HSEsol run on ordered Mg0.2Zn0.8Te in I-4 finished: ε(0) = 9.3
DFT-HSE06 run on GeMoO4 in Cmmm finished: theoretical energy band gap = 1.44 eV
the Boltzmann equation for a metal (r2SCAN, scaled by Ziman's formula, with PBEsol's spin-orbit correction) run on BaZr4Te8 in R-3m finished: phonon-limited resistivity at 77 K from the Ziman formula (r2SCAN, including any spin-orbit correction) = 26.23 μΩ·cm
DFT-r2SCAN run on Mg3OsO6 in R-3, (3-2-12) surface plane finished: WF = 5.42 eV
anisotropic Eliashberg theory in r2SCAN run on Ho3O2Se in P-3m1, spin-orbit: if heavy finished: anisotropic Eliashberg Tc (r2SCAN, with any spin-orbit correction) = 7.1 K
DFT-r2SCAN run on strontium orthoarsenate in R-3m, (01-15) surface plane finished: surface energy = 0.75 J/m2
DFT-r2SCAN run on Ti4VN4 in I4/m finished: formation energy per atom = -1.72 eV/atom
DFT-r2SCAN run on Ca2BN in Pnma finished: mean atomic volume = 17.9 A^3/atom
HSE06, with r2SCAN's spin-orbit correction run on PbTe3 in P2_1/m finished: theoretical band gap energy Eg of the photodiode material = 0.36 eV
DFT-r2SCAN run on HgBeS2 in I-42d finished: lattice thermal conductivity along the most conductive direction at 300 K (BTE, r2SCAN) = 2.16 W m⁻¹ K⁻¹
DFT-r2SCAN run on KNbO2(SeO4)·H2O in P21/c, (001) surface finished: surface energy = 0.36 J/m2
r2SCAN+U run on Ba2CrNbO6 in P63/mmc finished: maximum atomic magnetic moment μ_max = 2.33 Bohr magnetons, μ0M = 0.00 T, energy of the lowest non-ferromagnetic order relative to the ferromagnetic state = -61 meV per magnetic atom
r2SCAN+rVV10 run on ordered Hg0.75Zn0.25Te in I-42m, (001) surface plane finished: surface energy = 0.26 J/m2
DD-RSH-CAM with spin-orbit coupling run on BiGa2Al(BO3)4 in C2 finished: theoretical energy band gap = 5.79 eV
DFT-r2SCAN run on Y5Hf3N8 in R-3m finished: theoretical energy band gap = 0.00 eV
DFT-r2SCAN run on La3Ir in Pnma, (031) surface finished: surface energy = 0.77 J/m2